Simulation summary

| Compound | Symmetry | Theory | High-frequency dielectric constant | Lowest zone-center optical phonon frequency [cm^-1] | Maximum phonon frequency ω<sub>max</sub> at Γ (with NAC) [cm^-1] |
|---|---|---|---|---|---|
| orthorhombic Ca<sub>2</sub>GeO<sub>4</sub> | Cmcm, no. 63 | r2SCAN0 | 2.89 | -102 | 876 |